Calculated properties

formula & space group & case & functional & remark & result \\
\hline
bilayer of WSiGeN4 (N-Si-N-W-N-Ge-N from the bottom) on MoSi2N4 in AbBcBbA AcCbCcA stacking & - & sites lettered from the bottom, anions in capitals, strained to a common lattice & LDA & not checked against measurements & ΔE relative to AbBcBbA BaAcAaB stacking 66.96 meV per unit cell; vertical distance between the nearest atomic planes of adjacent layers 3.620 Å; electrostatic potential step Δφ across the slab (vacuum above minus below) -542.8 mV \\
O vacancy near the amorphous La$_2$O$_3$/amorphous SiO$_2$ interface & - & 5.9 Å into the amorphous SiO2 from interface 1, total charge 0, reaction: Si-Si + HF → Si-F + H-Si & HISS + transition-state theory with a kT/h prefactor & one path at one site in one model; an end point may not be fully relaxed; not checked against measurements & log10 of the zero-point-energy-corrected forward reaction frequency in Hz (s⁻¹) at 125 °C 0.5; log10 of the zero-point-energy-corrected forward reaction frequency in Hz (s⁻¹) at 400 °C 5.8; log10 of the backward rate constant in s⁻¹, including ZPE correction, at 125 °C -23.2; log10 of the backward rate constant in s⁻¹, including ZPE correction, at 400 °C -8.2 \\
wurtzite AlN & P63mc & Hf on Al's site next to a vacancy of N, net spin 0 μB at charge +2 and 1 μB at charge +1 & HISS & the pair isn't bound at some charges & mass-weighted displacement ΔQ between charge states +2 and +1 1.56 amu^½ Å; maximum displacement of any atom between the q = +2 and q = +1 geometries 0.14 Å \\
Al1 Sc1 & Pm$\bar{3}$m, No. 221 & freestanding 0.24-nm-thick (110)-oriented thin film, 1 atomic layer & PBEsol on rescaled r²SCAN geometries & this method missed its lab check on elements' work functions; the relaxation wasn't fully converged & work function 4.23 eV \\
Si2N2O & Cmc21 & Fe on Si's site, net spin 3 μB at charge +1 and 4 μB at charge 0 & HISS & the spin is unsure; such barriers missed their lab check, and real ones can be far lower & height of the crossing point above the initial-state minimum in the configuration coordinate diagram, hole capture at q = 0 0.02 eV; Marcus barrier height for hole trapping at the defect with charge 0 0.02 eV \\
otherwise H-covered Si(001)-2×1 & - & reaction AsHC(CH3)3* → AsH2* + CH2C(CH3)2(g) (β-hydride elimination; the group's β H atom goes to the As atom that bore the alkyl) at the two atoms of one dimer (Si-AsHC(CH3)3 and Si-H), 2.36 nm² cell & HSE06-D3(BJ)//r²SCAN+rVV10 & not checked against measurements & reaction energy ΔE$_r$ to the isolated products 1.21 eV; energy of reaction to the adsorbed products (desorption not included) 0.96 eV; energy required to desorb the gaseous product 0.26 eV \\
bare Ir(111) surface & - & ordered monolayer of the carboxylic acid C12H22O2 (R-COOH → RCOO* + ½ H2, R = undec-10-enyl), 5.24 molecules per nm², 1 per cell & r²SCAN+rVV10 on rev-vdW-DF2 geometries & this kind of calculation missed its lab check; such changes were mostly too negative & overlayer-induced change in work function ΔW -1.87 eV \\
HfO$_2$ on Si(001) with an interfacial SiO$_2$ layer & - & Hf atom (bonded to 6 O at 2.02 to 2.31 Å; 2.2 Å from the defect's centre; 1.3 Å into the amorphous HfO2 from the SiO2/HfO2 interface nearest the channel's upper face) at an O vacancy (charge +2; 0.1 Å into the amorphous HfO2 from the SiO2/HfO2 interface nearest the channel's upper face) in a stack & HSE06 ΔSCF & atoms' shifts narrowly missed their lab check; one small model of the interface; includes a wider rearrangement of the stack; atoms move off their sites; a final state kept from drawing electrons into an empty level; the frozen core made Hf's shifts 21% too large in test molecules & ΔE$_B$(Hf 4f) referenced to the average line position inside the a-HfO$_2$ layer without the defect 0.37 eV \\
reaction Rh(cod)(Cp)* → Rh(Cp)* + cod* on Rh(211) precovered with 11.2 H per nm² & - & 1.78 nm² cell, cod: 1,5-cyclooctadiene & rev-vdW-DF2 & this method missed its lab check on clean surfaces' barriers; DFT didn't follow the whole path; the clean surface's value is doubtful & coverage-induced shift of the transition-state energy from its clean-surface value, both relative to the gas phase 2.11 eV \\
InGaZnO4 & P2/m & W on In's site next to a vacancy of Zn, Ga and Zn ordered in rows, charge 0, spin 1/2, on the In site with 6 O at a mean 2.19 Å, about C1 symmetry, nucleus: W with 7 O at 1.87 to 2.60 Å, part of the defect and with the most spin & PBEsol on HSE06 geometries & sensitive to the k-mesh & Voronoi spin population of the atom 0.599 electrons \\
solution-phase reaction HF + GeF$_2$(OH)(SiH$_3$) → GeF$_3$(OH) + SiH$_4$ (solvent: water) & - & undissociated molecules at 1 mol/L in pure water, no explicit solvent & DLPNO-CCSD(T)/CBS//B3LYP-D4 plus ωB97M-V/SMD solvation & checked against only a few measurements; the continuum hydrates HF too weakly & Gibbs free energy of reaction at 25 °C -9.1 kJ/mol \\
C(001)-(2×1):H & - & reaction Cl(g) + H* → HCl(g) (abstraction by a radical) at a surface C atom, 1.01 nm² cell & rev-vdW-DF2//r²SCAN+rVV10 & r2SCAN+rVV10 missed its lab check on barriers; no saddle was found & E$_a$ from the adsorbed state 1.04 eV \\
clean C54 TiSi$_2$(001) surface & - & reacted HfCp(NMe2)3 (split into C6H18HfN3 (on Si and Ti) and C5H5 (on Ti)), coverage 0.64 per nm² & r²SCAN on r²SCAN+rVV10 geometries & the thin slab distorts; the surface is metastable, as it has a lower form; other products may be lower & work function with the adsorbate present 3.22 eV \\
4H-silicon carbide & - & $\mathrm{Rh_{i}}$, 4H polytype, charge +2, spin 1/2, about Cs symmetry, nucleus: Si with 4 C at 1.85 to 1.94 Å, 2.65 Å from the atom with the most spin & HSE06 & - & Voronoi spin population of the atom 0.006 electrons; s-projected spin magnetization within the atom's PAW sphere 0.002 electrons; p contribution to the site's PAW-sphere spin magnetisation 0.003 electrons \\
Pt(111) surface with a 1/4 ML (2×2) oxygen overlayer in fcc hollow sites & - & C atom (in C8H10O2Ru; bonded to 3 H and C; one of 2 alike) of the adsorbed product of the step Ru(dmbd)(CO)3 → Ru(dmbd)(CO)2* + CO* (dmbd = 2,3-dimethylbutadiene), coverage 0.94 per nm² & r²SCAN ΔSCF on r²SCAN+rVV10 geometries & not checked against measurements; the program warned about the relaxation's electronic state; the product may have lower forms & core-level C 1s binding-energy shift (relative to C bonded to 3 H and C in gaseous Ru(dmbd)(CO)3, after adding the adsorbate-free surface's work function) -0.61 eV; initial-state part of the C 1s shift (relative to C bonded to 3 H and C in gaseous Ru(dmbd)(CO)3, after adding the adsorbate-free surface's work function) 1.04 eV; final-state (screening) part of the C 1s shift (relative to C bonded to 3 H and C in gaseous Ru(dmbd)(CO)3, after adding the adsorbate-free surface's work function) -1.65 eV \\
interstitial O near the interface of Al2O3 on GaN(0001) & - & 0.0 Å into the GaN from interface 2, the N face, (000-1), of GaN against Al2O3, bonded to 3 Ga at charge +2, bonded to 3 Al at charge -2 & HSE06 & one site in one model; a metastable level; includes a wider rearrangement of the stack; the defect moves or rebonds away from this site; its depth differs with its charge; this method missed its lab check & (+2/+1) charge transition level above the VBM of GaN 1.75 eV; (+2/+1) charge transition level below the CBM of GaN 1.46 eV; (+2/+1) charge transition level above the a-Al$_2$O$_3$ VBM 3.19 eV; trap depth below the conduction band of amorphous Al$_2$O$_3$, +2/+1 transition 2.25 eV; (+1/0) charge transition level above the VBM of GaN 0.95 eV; (+1/0) charge transition level below the CBM of GaN 2.26 eV \\
added boron atom in amorphous W$_2$N & - & in one cell, at the most stable site, with nearby atoms W 2.14, W 2.21, W 2.32, W 2.34, W 2.37, W 2.59, W 2.60 Å away, without zero-point energy & PBEsol on rescaled r²SCAN geometries & not checked against measurements; a cell of the glass isn't fully settled; a learned potential made the glass & minimum solution energy over sites, per atom, relative to α-rhombohedral B -1.13 eV \\
clean W(110) surface & - & surface W atom (bonded to H and 10 W, and to O of the adsorbate; 0.1 Å above the adsorbate-free surface's top heavy atom) beside the adsorbed product of the step OH* → O* + H* (earlier: OH is adsorbed alone), coverage 0.88 per nm² & PBEsol ΔSCF on r²SCAN+rVV10 geometries & its lab check passed, but had no case like this; the product may have lower forms & W 4f7/2 core-level binding energy relative to E$_F$ (calibrated against one experimental peak) 31.52 eV; W 4f7/2 binding energy shift relative to the substrate peak 0.13 eV \\
amorphous HfO$_2$ with a surface fluorine density of 6.7 nm⁻² & - & Si atom (bonded to 3 H and Si; one of 2 alike) of intact adsorbed Si2H6, coverage 0.84 per nm² & r²SCAN on r²SCAN+rVV10 geometries & one small patch, and a learned potential made the glass; the surface is metastable, as it has a lower form & ground-state QTAIM charge of Si 1.94 e; Bader atomic charge q(Si) in the core-hole final state, hole charge counted 0.86 e; increase in the adsorbate's Bader electron population with the core hole (an overestimate of the charge transfer) 0.12; CLS_max − CLS_min for Si 2p3/2 over like atoms (initial state) 0.06 eV \\
bixbyite yttrium oxide & - & $\mathrm{Sb_{Y}}$, charge +1, spin 1/2, on the Y site with 6 O at a mean 2.28 Å, about C3 symmetry, nucleus: Y with 6 O at 2.24 to 2.36 Å, 3.52 Å from the atom with the most spin, mean of 3 alike & DD-PBE0 on HSE06 geometries & this charge is never the stable one; the isotropic part lacks core polarization & ⁸⁹Y isotropic hyperfine coupling constant -1.28 MHz; anisotropic ⁸⁹Y hyperfine parameter b (A∥ = a + 2b) 0.10 MHz \\
pristine GaN(10$\bar{1}$0) & - & etch step CCl4(g) → CCl3 (on 2 Ga) + Cl (on 1 Ga), where the CCl3 is held only through its Cl, with no bond from its C to the surface (CCl4 breaking its C-Cl bond), 0.99 nm² cell & HSE06-D3(BJ)//r²SCAN+rVV10 & not checked against measurements; a far lower form of the product probably exists; the path was followed in a higher electronic state & ΔE (separated reactants → product) -0.89 eV \\
thermal ALD of ZrSi2 on Si-terminated ZrSi2(021) (axes c < a < b) from Zr(N(CH3)2)3Cp, then SiH3CH3 & - & doses: 10 Pa for 2 s then 100 Pa for 10 s, with 5 s purges & a mean-field microkinetic model on r²SCAN+rVV10//rev-vdW-DF2 (worse than guessing on published processes) & this model missed its lab check; the model has no sink for the precursor's carbon, so any that stays limits growth; no growth of ZrSi2, with solid Si3N4 favoured; that may be false, as this functional puts deposition too far uphill & net growth per cycle (GPC) of Si at 100 °C 0.00 atoms/nm²; net growth per cycle (GPC) of Zr at 100 °C 0.00 atoms/nm² \\
interstitial O near the interface of SiO2 on GaN(1-100) & - & 0.7 Å into the amorphous SiO2 from interface 1, bonded to 2 Ga + 1 Si at charge +2, bonded to 1 Ga + 1 Si at charge -2 & HSE06 & one site in one model; this method missed its lab check & defect effective U parameter centered on charge state -1 -0.05 eV \\
aqueous oxidation of the Si-H bond of Si-H at a corner of a ten-atom cage cut from silicon and capped with H, as on a (111) face (a cluster model of silicon) by H2SO5 & - & 3 further explicit waters, etchant at 1 mol/L, its parts already together, one-step oxidation & PBE0-D3(BJ)/SMD//B3LYP-D4 & this method missed its lab check & Gibbs free energy of the reactant complex relative to the separated reactants at 25 °C 25.4 kJ/mol; ΔG$_{TS}$ relative to separated reactants, Si-O formation, H-O formation, Si-H scission, O-O scission and H transfer, 25 °C 100.8 kJ/mol; relative Gibbs energy of the post-reaction complex (25 °C, separated reactants as zero) -394.6 kJ/mol \\